A15 Mo3Os, structure optimized with r2SCAN
functional: GGA-PBEsol
mean Fermi velocity vF: 4.23 ×10⁵ m/s

lanthanum ruthenium silicide LaRuSi in P4/nmm, structure optimized with r2SCAN
functional: PBEsol + Boltzmann transport with a constant mean free path
remark: the same calculation in r2SCAN missed its lab check
295 K Hall concentration (unsigned, from the mean Hall coefficient): 4.99 ×10²² cm⁻³
Hall mobility per nm of mean free path at 295 K: 0.811 cm²/Vs

H at the Σ9 (114)[1-10] symmetric tilt grain boundary in fcc Rh, most stable interstitial site, one solute atom per 1.23 nm²
functional: r2SCAN meta-GGA
remark: this method missed its lab check
segregation energy relative to an interstitial site in bulk Rh (negative = favorable segregation): -0.21 eV

periodic bulk crystal of HfF4 in C2/c, etch reaction HfF4(s) + Hacnac(g) → HfF3(acnac)(g) + HF(g) (acnac = 4-iminopent-2-en-2-olate)
functional: rev-vdW-DF2//r²SCAN+rVV10
remark: only r2SCAN+rVV10 has a lab check's verdict
overall reaction energy per atom removed: 1.83 eV

the gas-phase dissociation SiH3(iBu) → SiH3 + iBu
functional: r²SCAN-D4//ωB97X-D3(BJ)
remark: not checked against measurements
bond dissociation energy D_0: 3.27 eV

solid Ti(C8H13O3)2(OiPr)2 (C8H13O3 has SMILES CC([O-])=CC(=O)OC(C)(C)C), ordered C2/c representation of a disordered molecular crystal, 2-formula-unit primitive cell, hypothetically packed as in the analogous Zr compound
functional: PBE0-D4//rev-vdW-DF2
remark: the same calculation in rev-vdW-DF2 missed its lab check on differences between like compounds
sublimation energy excluding zero-point and thermal contributions: 108.9 kJ/mol
sublimation enthalpy at 298 K, estimated as the static lattice energy magnitude minus 2RT: 104.0 kJ/mol
D4 London dispersion contribution to the sublimation energy (no vibrations): 139.4 kJ/mol

Ta in Im-3m, free-standing 1.15 nm thick (111) film, 12 atomic layers, 300 K, current along [10-1]
functional: r2SCAN meta-GGA
remark: not checked against measurements; magnetic here, unlike the bulk, perhaps spuriously; functionals differ widely on its moments
ballistic conductance per unit width: 5.98 G₀/nm
G_ballistic/A: 0.404 ×10¹⁵ S/m²
area-normalized ballistic conductance relative to bulk: 0.238
conductivity ratio σ/σ_bulk assuming equal, constant relaxation times: 0.0881
percentage of ballistic conductance from the spin channel that dominates transport: 50 %

α-cristobalite SiO2 (101) with silanol number αOH = 4.9 nm⁻² (single silanols), surface O atom (bonded to Si, and to La of the adsorbate; accepting an H bond from O; 0.3 Å below the adsorbate-free surface's top heavy atom; one of 2 alike) beside the adsorbed product of the step La-O-H* + Hf(NMe2)4 → La-O-Hf(NMe2)3* + HNMe2 (earlier: LaCp3 binds at O-H and loses Cp as CpH, then H2O replaces the grafted group's Cp with OH, releasing CpH (twice)), adsorbed at a surface density of 0.61 × 10¹⁴ per cm²
functional: r²SCAN ΔSCF on r²SCAN+rVV10 geometries
remark: its lab check passed, but had no case like this; the product may have lower forms
O 1s core-level binding energy (CLBE, from the surface's pre-adsorption vacuum level, aligned to one measured peak): 535.88 eV
oxygen 1s core-electron binding energy shift (ΔCEBE) from the same level in the substrate: -2.09 eV
initial-state contribution to the substrate-referenced oxygen 1s binding-energy shift: -1.45 eV
O 1s core-level shift from the substrate line (final-state part only): -0.64 eV

amorphous In-Ga-Zn-O (In:Ga:Zn = 5:1:3), Zn atom (neighbours O at 1.93, 1.94 and 2.02 Å; H at 1.65 Å; nearest metal Zn at 2.99 Å; 1.65 Å from the defect) at an O vacancy holding one H (charge -1; as H on metal; the missing O was bonded to 1 Ga and 2 Zn; nearest metals Zn at 2.0 Å, Zn at 2.0 Å, Ga at 2.1 Å, In at 2.6 Å and Ga at 3.3 Å)
functional: r2SCAN meta-GGA
remark: not checked against measurements; a learned potential made the glass; metals trap two of the electrons, and in HSE06 such forms are almost never as stable as charge +1; without the cell's charged background, about 0.2 eV higher per unit of positive charge; with the core hole its sign may differ
initial-state chemical shift of the Zn 1s binding energy from its mean in the defect-free film: 0.59 eV
Zn 1s binding energy shift without final-state effects, relative to the same atom in the absence of the defect: 0.73 eV

O_i in a-InGaZnO4, at a site where it rests at charge 0 as a peroxide ion, with O bonded to Ga at 2.04 Å, Zn at 2.16 Å, In at 2.27 Å, and O bonded to Ga at 2.06 Å, Ga at 2.15 Å, In at 2.42 Å, Fermi level at the conduction band minimum, against ½O2
functional: r2SCAN meta-GGA
remark: a learned potential made the glass; not checked against measurements, and a related check on crystals missed; a single hole may be bound too weakly; one site in one model
formation energy in charge state -1: 0.03 eV

yttrium nickel boride YNi2B2 in C2/c, r²SCAN geometry, b < c < a setting
functional: r²SCAN + Boltzmann transport with a constant mean free path
remark: not checked against measurements
orbital MR (B ⊥ I, Bλ = 100 T nm, three-axis average): 1.4 %
orbital MR (B ⊥ I, Bλ = 1000 T nm, three-axis average): 43 %
orbital Δρ/ρ (B ∥ I, three-axis average, Bℓ = 100 T nm): 0.66 %
orbital Δρ/ρ (B ∥ I, three-axis average, Bℓ = 1000 T nm): 18 %

amorphous SiBCN with 8% H (modelled as Si28B24N54C8H10), reaction B-N + NH3 → B-NH2 + H-N of one molecule with one B-N bond, at one 1.46 Å bond picked for a low transition state, with the attacked B bonded to 1 N and 2 C, and the leaving N to 1 B and 2 Si at angles of 98° and 130° to the bond
functional: transition-state theory on r²SCAN+rVV10
remark: not checked against measurements; the glass is a bond-switching model; the attacked bond doesn't fully break; no tunnelling or back reaction
log10 of the pre-exponential factor in s⁻¹ at 25 °C, including the zero-point contribution: 15.3
log10 of the pre-exponential factor in s⁻¹ at 400 °C, including the zero-point contribution: 14.1
log10 of the pre-exponential factor in s⁻¹ at 900 °C, including the zero-point contribution: 13.8